[r2SCAN+rVV10] an O dangling bond (backed by one Hf) with added H near the interface of amorphous HfO2 on monolayer WS2, 2.0 Å into the amorphous HfO2 from interface 1 (remark: one site in one model; this method missed its lab check): O-H bond distance, charge state 0 = 0.974 Å, ν̃_harm(O-H), charge state 0 = 3536 cm-1, anharmonic O–H stretching frequency, charge state 0 = 3273 cm-1, harmonic O-D stretch wavenumber at charge state 0 = 2574 cm-1, anharmonically corrected O-D stretch wavenumber for charge state 0 = 2436 cm-1
[r2SCAN] an O vacancy with added H and OH near the interface of SiO2 on Si(001) (model 3), 0.3 Å into the Si from interface 1 (remark: one site in one model; this method missed its lab check): O-H bond distance, charge state 0 = 0.967 Å, ν̃_harm(O-H), charge state 0 = 3726 cm-1, anharmonic O–H stretching frequency, charge state 0 = 3542 cm-1, harmonic O-D stretch wavenumber at charge state 0 = 2713 cm-1, anharmonically corrected O-D stretch wavenumber for charge state 0 = 2614 cm-1
[r2SCAN] Ti replacing Al, plus added H, near the interface of an amorphous Al2O3 layer on amorphous InGaZnO4, at a depth of 1.3 Å in amorphous Al2O3 from interface 1 (remark: one site in one model; the passivant doesn't stay bonded at the defect; its depth differs with its charge; this method missed its lab check): O-H bond distance, charge state +2 = 0.979 Å, ν̃_harm(O-H), charge state +2 = 3473 cm-1, anharmonic O–H stretching frequency, charge state +2 = 3223 cm-1, harmonic O-D stretch wavenumber at charge state +2 = 2528 cm-1, anharmonically corrected O-D stretch wavenumber for charge state +2 = 2396 cm-1
[r2SCAN] W on Zn's site with added H near the interface of amorphous Al2O3 on amorphous InGaZn4O7, 2.7 Å into the amorphous InGaZn4O7 from interface 1 (remark: one site in one model; this method missed its lab check): O-H bond distance, charge state +5 = 1.004 Å, ν̃_harm(O-H), charge state +5 = 2897 cm-1, anharmonic O–H stretching frequency, charge state +5 = 2457 cm-1, harmonic O-D stretch wavenumber at charge state +5 = 2109 cm-1, anharmonically corrected O-D stretch wavenumber for charge state +5 = 1876 cm-1